{"compound": "Cs2SnBr4Cl2", "space_group": "I4/mmm, tetragonal", "method": "optB88-vdW", "ΔE_mix vs. Fm-3m Cs2SnCl6 and Fm-3m Cs2SnBr6 [meV atom⁻¹]": 5.777}